Simulation summary

HfO2, tetragonal, S.G. P42/nmc, cation sites 12.5% Gd and 12.5% Ta, cell and ions relaxed to zero stress, single Hf24Gd4Ta4O64 SQS cell by r²SCAN (remark: the same calculation in r2SCAN+rVV10 missed its lab check; the tetragonal cell has distorted in this method) => total energy relative to the ferroelectric orthorhombic phase (Pca21) 6.3 meV per formula unit
polar dissociation of an isolated CF3CHF molecule to C2HF3⁺ and F⁻ by electron impact, parent molecule: 1,2,2,2-tetrafluoroethyl radical by r²SCAN-D4//ωB97X-D3(BJ) (remark: not checked against measurements) => thermodynamic threshold (T = 0 K) 9.46 eV